Simulation summary

crystal & space group & case & method & result \\
\hline
Cd2Zn2Se3Te & Pm & - & PET-OMAD-S (machine-learned potential) & formation energy -0.54 eV/atom \\
rutile SnO$_{2}$ & - & +1.6% uniaxial strain along [110], other dimensions held & PET-OMat-S (machine-learned potential) & lowest zone-centre optic mode frequency (negative when imaginary) -40.34 cm^-1 \\
SrTaP2O8 & C2/m & +2% biaxial strain in the (001) plane, other dimensions held & r2SCAN & lowest zone-centre optic mode frequency (negative when imaginary) 41.58 cm^-1 \\
L12 NbRh$_{3}$ & - & - & PBEsol & formation energy -0.55 eV/atom \\